Calculated properties

Crystal & Space group & System & Functional & Remark & Result \\
\hline
gas-phase oxidative addition Ru(PhEt) + HI → RuH(PhEt)I & - & PhEt: ethylbenzene & ωB97X-D3(BJ) & - & net atomic charge of Ru in the product from Hirshfeld population analysis 0.28 e \\
SiBr3 on the (111) surface of molybdenum & - & - & r2SCAN+rVV10//rev-vdW-DF2 & the same calculation in rev-vdW-DF2 missed its lab check & reaction energy to form it from the gases HBr, SiH4 and H2 -5.67 eV \\
a bilayer of α-In2Se3 (fourfold side up) on α-In2Se3 (fourfold side down) in AbBcA BaCcB stacking & - & under a vertical pressure of 2 GPa, sites lettered from the bottom, anions in capitals & r2SCAN+rVV10 & not checked against measurements; a layer's own planes slip at some shifts, so it may keep its form only by symmetry & interlayer spacing d (between the facing atomic planes) 2.776 Å; Δφ (electrostatic potential in vacuum, above minus below) 34.5 mV; interlayer shear mode of rigid layers 17.5 cm^-1; interlayer breathing mode frequency in the rigid-layer approximation 30.8 cm^-1; average electrostatic potential at the top-layer atoms relative to the bottom-layer atoms 33.5 mV; electron transfer between the layers (positive when the upper layer gains electrons) -1.37 ×10¹² cm⁻² \\
reaction Si2HCl5(g) + e⁻ → SiHCl2SiCl2⁺(g) + Cl⁻(g) + e⁻ & - & parent molecule: pentachlorodisilane & PBE0-D3(BJ)//ωB97X-D3(BJ) & not checked against measurements & reaction threshold energy from thermochemistry at 0 K 8.51 eV \\
germanium (100)-(2×1) surface with one OH group and one hydrogen atom per dimer and the groups lined up on one side of the row & - & band of the torsion of OH bonded to Ge (one mode per cell) at the reacting site after the step O-H* + Hf(NMe2)4 → O-Hf(NMe2)3* + HNMe2, lateral cell size 1.3 nm² & PBEsol & the product may have lower forms & harmonic vibrational frequency 788 cm^-1 \\
hydroxylated m-HfO2(-111) with 2.3 terminal and 2.3 bridging OH groups per nm² & - & band of the W-O stretch of O bonded to W (mixed with the bend of OH bonded to two Hf; one mode per cell) at the reacting site after the step O-H* + WF6 → O-WF5* + HF, lateral cell size 1.3 nm² & r2SCAN+rVV10 & not checked against measurements; the product may have lower forms & integrated IR absorption intensity per cell, polarised along the surface normal 1.1 km/mol \\
otherwise hydrogen-covered silicon (001)-(2×1) surface & - & reaction Si3H8(g) → Si2H5* + SiH3* (dissociative adsorption) at neighbouring atoms of two dimers in one row (bare Si and bare Si), 2.36 nm² slab cell & HSE06-D3(BJ)//r2SCAN+rVV10 & r2SCAN+rVV10 missed its lab check on barriers & forward reaction barrier from the adsorbed state 0.31 eV; saddle-point energy relative to the separated reactants -0.47 eV; activation energy for the back reaction 2.65 eV; energetic span δE, max(Ej − Ei) with state j after state i 0.31 eV \\
alpha-quartz SiO2 & P3221 & F on O's site next to interstitial F, in its lowest form at each charge & r2SCAN & not checked against measurements & V_rel (q = 0) 31.8 Å3; dE_f/dε for biaxial strain in the (001) plane, tension positive, q = 0 -144 meV/%; rate of change of the formation energy with uniaxial-stress tensile strain along [100], q = 0, lowest value over orientations -90 meV/%; strain derivative of the defect formation energy for uniaxial stress along [100] (tensile strain positive), charge state 0, maximum over defect orientations -29 meV/% \\
non-crystalline In–Ga–Zn oxide with [In]:[Ga]:[Zn] = 2:2:1 & - & O atom (bonded to 2 In and 1 Ga; 2.80 Å from the defect) at interstitial H (charge -1; as a hydroxyl; nearest metals Ga at 2.3 Å, In at 2.7 Å, Ga at 2.9 Å, In at 2.9 Å and Ga at 2.9 Å) & r2SCAN & such values missed their lab check; a learned potential made the glass; metals trap two of the electrons, and in HSE06 such forms are almost never as stable as charge +1 & ¹⁷O quadrupole coupling C_Q (eQV_zz/h) 5.37 MHz; asymmetry ηQ of the quadrupole coupling tensor 0.61 \\
non-crystalline In–Ga–Zn oxide with [In]:[Ga]:[Zn] = 4:2:3 & - & O atom (bonded to 2 In and 1 Zn; 3.15 Å from the defect) at an O vacancy holding two H (charge 0; as two H on metals; the missing O was bonded to 4 In; nearest metals In at 2.1 Å, In at 2.2 Å, In at 2.6 Å, In at 2.6 Å and In at 3.3 Å) & HSE06 on r2SCAN geometries & such values missed their lab check; a learned potential made the glass & ¹⁷O quadrupole coupling C_Q (eQV_zz/h) 5.05 MHz \\
non-crystalline In–Ga–Zn oxide with [In]:[Ga]:[Zn] = 1:2:1 & - & Zn atom (bonded to 4 O; to 5 O without the defect; 2.51 Å from the defect) at an O vacancy holding one H (charge -1; as H on metal; the missing O was bonded to 1 In, 2 Ga and 1 Zn; nearest metals Ga at 1.8 Å, In at 2.0 Å, In at 2.2 Å, Zn at 2.5 Å and In at 3.2 Å) & HSE06 on r2SCAN geometries & such values missed their lab check; a learned potential made the glass; the structure isn't a minimum in HSE06; metals trap two of the electrons, and in HSE06 such forms are almost never as stable as charge +1 & ⁶⁷Zn C_Q 21.0 MHz \\
magnesium-doped HfO2 in the polar Pca2_1 phase, Mg on 3.12% of cation sites with compensating V_O on 1.56% of O sites & - & coherently strained (111) film, -3% biaxial, disorder represented by one Hf31MgO63 quasirandom cell, single ferroelectric domain, 1-axis long, 3-axis parallel to the fluorite-referenced polarization & LDA & not checked against measurements & stiffness coefficient C44 92 GPa; stiffness coefficient C55 102 GPa; stiffness coefficient C66 140 GPa \\
interstitial oxygen in amorphous Ga2O3 & - & peroxide configuration when the defect charge is 0, one O coordinated to Ga at 1.95 and 1.97 Å, the other to Ga at 1.91 and 2.03 Å, Fermi energy at the conduction band edge, relative to ½O2 & HISS & a learned potential made the glass; not checked against measurements, and a related check on crystals missed; one site in one model & defect formation energy, q = 0 0.88 eV; defect formation energy, q = -2 -3.00 eV \\
amorphous Si3N4 with surface densities of 4.3 NH2 and 4.3 NH per nm² & - & reaction [C5H7O2]* + Hf(OtBu)4 → OtBu* + [C5H7O2]Hf(OtBu)3 (Hf(OtBu)4 = tetrakis(tert-butoxo)hafnium) at a full inhibitor layer of acetylacetone (enol) (bound by Hacac + NH2* → C5H7O2* + NH3; 3.4 per nm²), less one molecule per cell,, lateral cell area: 1.16 nm² & r2SCAN+rVV10 & not checked against measurements; crowded by its periodic images; from a constrained structure, not a true saddle; its edge-sharing tetrahedra may be unusually reactive; one patch of a glass that a learned potential made; the slab has a lower form & transition-state energy relative to the adsorbed state 4.97 eV \\
gas-phase dissociation AlHEt⁺ → AlEt + H⁺ & - & - & ωB97M-V//ωB97X-D3(BJ) & not checked against measurements & E_diss at 0 K 8.96 eV \\
silicon impurity at the CSL Σ5 (210)[001] symmetric tilt boundary in fcc copper & - & substitutional at a Cu site 2.6 Å from the GB plane, one solute per 0.86 nm² & r2SCAN & this method missed its lab check & energy change on moving the solute from a substitutional site in bulk Cu to the segregation site -0.03 eV \\
the gas-phase dissociation In(NH2)3⁻ → In(NH2)2 + NH2⁻ & - & - & ωB97M-V//ωB97X-D3(BJ) & not checked against measurements & E_diss at 0 K 2.86 eV \\
P_Ni substitution at the CSL Σ9 (221)[1-10] symmetric tilt boundary in NiAl (CsCl structure) & - & substitutional at a Ni site 2.8 Å from the GB plane, one solute per 0.74 nm² & r2SCAN & not checked against measurements & energy of the segregated solute minus that of the solute on a substitutional site in bulk NiAl -1.17 eV \\
gas-phase dissociative ionization e⁻ + tBuCOOH → (CH3)2CC(O)OH⁺ (rearranged) + CH3 + 2 e⁻ & - & parent molecule: pivalic acid & PBE0-D3(BJ)//ωB97X-D3(BJ) & - & reaction threshold energy from thermochemistry at 0 K 10.31 eV \\
Ge–Si bond cleavage in Ge(SiH3)2(OH)-SiH3 (a cluster model of SiGe) by F⁻ in aqueous solution & - & associative attack at 1 molar etchant, with 3 more water molecules included explicitly & LC-ωPBE-D3(BJ)/SMD//B3LYP-D4 & this method missed its lab check; no saddle was found, so a constrained structure stands in for it & Gibbs free energy of the first transition state (Ge-F bond formation) relative to the separated reactants at 25 °C 68.3 kJ mol⁻¹ \\
amorphous gallium zinc oxide with an atomic Ga:Zn ratio of 1:2 & - & O atom (of a hydroxyl; neighbours Zn at 1.93 Å (which has 4 O), Zn at 2.00 Å (4 O); H at 0.973 Å; 0.97 Å from the defect) at interstitial H (charge -1; as a hydroxyl; nearest metals Zn at 2.5 Å, Zn at 2.7 Å, Zn at 2.8 Å, Ga at 2.9 Å and Ga at 3.0 Å) & HSE06 on r2SCAN geometries & such values missed their lab check; a learned potential made the glass; it may ionize in a larger cell; metals trap two of the electrons, and in HSE06 such forms are almost never as stable as charge +1; the sign means little, as η is near 1 & ¹⁷O quadrupole coupling C_Q (eQV_zz/h) 6.72 MHz; asymmetry ηQ of the quadrupole coupling tensor 0.96 \\
GaN (gallium nitride) & - & interstitial Pt atom (Pt_{i}), charge +2, atom: Ga with 3 N at 1.86 to 2.08 Å and 1 Pt at 2.32 Å, 2.3 Å from the defect & HSE06 ΔSCF on r2SCAN geometries & such values missed their lab check, which had only other elements & Ga 2p core-level binding energy shift from the defect-free crystal 1.50 eV \\
5-layer stack of BN in Ab Bc Ab Ba Ac stacking & - & atomic planes listed from the bottom, A/B/C for anions and a/b/c for cations & r2SCAN+rVV10 & not checked against measurements & K-point valence band edge referenced to the upper vacuum level -5.977 eV; layer 1 contribution to the VBM (layers counted from the bottom) 98 %; layer 2 contribution to the VBM (layers counted from the bottom) 0.00 %; layer 3 contribution to the VBM (layers counted from the bottom) 2 %; layer 4 contribution to the VBM (layers counted from the bottom) 0.00 %; layer 5 contribution to the VBM (layers counted from the bottom) 0.00 % \\
single Sn atom on free-standing graphene with a divacancy whose rim is decorated with one H on each of its 4 atoms & - & landing site, 74 atoms in the sheet supercell & r2SCAN+rVV10 & - & vacuum level on the atom's side minus Fermi level 3.97 eV \\
2H-molybdenum diselenide & - & interstitial O atom (O_{i}) & HSE06 & this charge state isn't settled & r_min(O–Mo), charge state q = -2 1.98 Å \\
low-density non-crystalline InGaZnO4 (mass density 5.24 g/cm³) & - & O atom (neighbours Ga at 1.84 Å (which has 4 O), Zn at 1.92 Å (4 O), In at 2.33 Å (4 O); 3.23 Å from the defect) at an O vacancy (charge +1; the missing O was bonded to 1 In, 1 Ga and 2 Zn; nearest metals In at 1.9 Å, Zn at 2.3 Å, Zn at 2.4 Å, Ga at 2.7 Å and Zn at 3.6 Å) & r2SCAN & not checked against measurements; a learned potential made the glass; this form is never the stable one in HSE06 & ¹⁷O isotropic hfcc -61.0 MHz; ¹⁷O hyperfine coupling Axx (smallest-magnitude principal value) -48.7 MHz; ¹⁷O HFC tensor principal value of intermediate magnitude -49.0 MHz; principal value of A(¹⁷O) with the largest magnitude -85.3 MHz \\
random fcc Au0.5Pd0.5 alloy sheared on (111) by half of 1/6[11-2] & - & no segregation & r2SCAN & rough & fault-normal expansion 0.08 Å \\
Zn,O-codoped wurtzite Al0.67Sc0.33N with 8.33% of the cation sites occupied by Zn and 8.33% of the anion sites by O & - & stress-free, Al28Sc16Zn4N44O4 SQS supercell, one configuration, monodomain & HSE06 & the same calculation in r2SCAN+rVV10 missed its lab check & piezoelectric modulus d33 31.2 pm/V; piezoelectric modulus d31 -10.4 pm/V; piezoelectric modulus d15 -2.0 pm/V; effective piezoelectric coefficient d33,f of a clamped film along c 16.49 pm/V \\
gas-phase ion-pair formation e⁻ + PhSH → Ph⁺ + SH⁻ + e⁻ & - & parent molecule: benzenethiol & PBE0-D3(BJ)//ωB97X-D3(BJ) & not checked against measurements & reaction threshold energy from thermochemistry at 0 K 9.74 eV \\
BaTiO3 (perovskite, 8 f.u. cell, 1 Hf in place of Ti) & - & R3m phase, no external stress, a ≤ b ≤ c in pseudocubic notation & PBEsol on r2SCAN+rVV10 geometries & this method missed its lab check & high-frequency dielectric constant along a 5.70; relative permittivity at optical frequencies for E ∥ b 5.70; ε∞ (E ∥ c) 5.70 \\
layered hexagonal AlN alloyed with Sc (41.7% of the cation sublattice), flat layers imposed & - & Al28Sc20N48 SQS supercell, one configuration, coherent with wurtzite (0001) at +2% biaxial strain & r2SCAN+rVV10 & - & cell volume normalized per cation site 21.72 Å3; lattice constant ratio (c/a) 1.306; σin-plane, mean (+ tensile, − compressive) -11.8 GPa \\
aqueous [Mn(C4H4O6)(H2O)3] complex & - & octahedral, sextet, ligand bound by 1 alcohol OH and 2 carboxyl O, protonated at alcohol O and coordinated alcohol O; ligand, in any protonation state: L-tartrate & B3LYP-D4/C-PCM with no outer waters & - & shortest Mn–O bond distance to the ligand's carboxyl O 2.145 Å; d_max(Mn–O_carboxyl) 2.159 Å; bond length from Mn to the ligand's alcohol OH 2.269 Å; shortest Mn–OH2 bond length 2.206 Å; max. manganese–water bond length r(Mn–Ow) 2.229 Å \\